| crystal | symmetry | system | functional | remark | result |
|---|---|---|---|---|---|
| V2WRh | P4/mmm | - | r2SCAN | - | unit-cell parameter a 3.043 Å; c lattice constant 6.056 Å; density ρ 11.51 g/cc; average nearest-neighbor distance 2.620 Å; separation of the closest pair of atoms 2.609 Å |
| melilite-type Sr$_{2}$CuSi$_{2}$O$_{7}$ | - | bismuth dopant on a copper site (Bi$_{\mathrm{Cu}}$), 1 in 4 | HSE06 | doubtful: it includes the strain energy of another functional's geometry | substitution energy E$_{sub}$ 1.33 eV |
| Cu$_{2}$HgSnSTe$_{3}$ | Cm | indium dopant on a mercury site (In$_{\mathrm{Hg}}$), 1 in 4 | PET-MAD-S 1.6 (machine-learned potential) | - | substitution energy E$_{sub}$ -0.48 eV |
| tantalum vanadium silicide Ta$_{4}$V$_{2}$Si$_{5}$ | C2/c | arsenic dopant on a silicon site (As$_{\mathrm{Si}}$) (next to 3 Si, 5 Ta and 2 V), 1 in 20 | r2SCAN | - | substitution energy E$_{sub}$ 0.57 eV |